First-principles data

metal-insulator-metal stack (amorphous SiO2, TiN(001) electrodes, O excess of 1.7 atoms/nm²), mean line of the regular Ti atoms inside the electrode in a stack | PBEsol on r2SCAN geometries (remark: one small model of the interface) | spread (standard deviation) of initial-state 2p core-level shifts among titanium atoms 0.05 eV
otherwise clean Ge(001)-(2×1) surface, reaction H* + H* → H2(g) (recombinative desorption) at the two atoms of one dimer (Ge-H and Sn-H), periodic surface cell, 2.56 nm² | transition-state theory on r2SCAN+rVV10 (remark: this method missed its lab check on barriers; the surface rearranged as it relaxed) | log10 k (k in s⁻¹) at 300 °C 0.3 | log10 k (k in s⁻¹) at 400 °C 2.3 | log10 k (k in s⁻¹) at 500 °C 3.8
the reaction Rh(C2H4)2(Cp)* → Rh(C2H4)(Cp)* + C2H4* on Rh(111) precovered with 5.7 NH per nm², 1.57 nm² cell | harmonic transition-state theory on RPBE//rev-vdW-DF2 (remark: may be too fast, as any rise to the separated fragments isn't counted; the reactant is unbound in this method, so this means little) | log10 of the rate constant of the forward reaction in s⁻¹ at 200 °C -0.9 | log10 of the rate constant of the forward reaction in s⁻¹ at 300 °C 1.9 | log10 of the rate constant of the forward reaction in s⁻¹ at 400 °C 3.8
gas-phase reaction SeH(NiPr2) → SeH2 + iPrN=CMe2 | ωB97M(2)//PBE0-D3(BJ) (remark: not checked against measurements) | molar enthalpy of reaction, Δ_rH_m, at 298 K -9.4 kJ mol⁻¹